Compound & Symmetry & Theory & Result \\
\hline
Ca3N2 & Ia-3 & r2SCAN & dimensionless Fröhlich coupling strength for electrons 0.861; polaron binding energy for electrons 55 meV; polaron effective mass m*_p (electron) 0.36 m_e; hole Fröhlich coupling constant 3.53; binding energy of the hole polaron 234 meV; polaron mass for holes 12 m_e \\
Sr7Hf(BO3)6 & No. 148 & r2SCAN & dimensionless Fröhlich coupling strength for electrons 3.41; polaron binding energy for electrons 190 meV; polaron effective mass m*_p (electron) 1.4 m_e; hole Fröhlich coupling constant 12.5; averaged LO-phonon energy E_LO 53 meV \\
CaMgGeO4 & No. 62 & r2SCAN & dimensionless Fröhlich coupling strength for electrons 1.87; polaron binding energy for electrons 137 meV; polaron effective mass m*_p (electron) 0.62 m_e; averaged LO-phonon energy E_LO 71 meV \\
SrEr2O4 & Pnma & r2SCAN & dimensionless Fröhlich coupling strength for electrons 2.63; polaron binding energy for electrons 173 meV; polaron effective mass m*_p (electron) 1.3 m_e; averaged LO-phonon energy E_LO 64 meV \\
MgTe & R3m & r²SCAN+rVV10 and r²SCAN & dimensionless Fröhlich coupling strength for electrons 0.536; polaron binding energy for electrons 19 meV; polaron effective mass m*_p (electron) 0.21 m_e; hole Fröhlich coupling constant 1.31; binding energy of the hole polaron 48 meV; polaron mass for holes 1.8 m_e \\
Ca3Si2O7 & No. 46 & r2SCAN & dimensionless Fröhlich coupling strength for electrons 2.66; polaron binding energy for electrons 170 meV; polaron effective mass m*_p (electron) 0.90 m_e; averaged LO-phonon energy E_LO 61 meV \\
LiErW2O8 & No. 13 & r2SCAN & dimensionless Fröhlich coupling strength for electrons 7.89; hole Fröhlich coupling constant 6.43; averaged LO-phonon energy E_LO 50 meV \\
CoGaTeO6 & P42nm & r²SCAN+U & dimensionless Fröhlich coupling strength for electrons 1.38; polaron binding energy for electrons 106 meV; polaron effective mass m*_p (electron) 1.2 m_e; averaged LO-phonon energy E_LO 74 meV \\